DFT results

Compound; Case; Functional; Remark; Oxygen-17 quadrupolar coupling C_Q [MHz]
amorphous InGaZnO4 of low density (4.75 g/cm³); "O atom (bonded to 2 In, 1 Ga and 1 Zn; 2.92 Å from the defect) at interstitial H (charge +1; as a hydroxyl; nearest metals In at 2.5 Å, In at 2.5 Å, Zn at 2.6 Å, In at 2.7 Å and In at 2.7 Å)"; HSE06 on r2SCAN geometries; "such values missed their lab check; a learned potential made the glass"; -1.58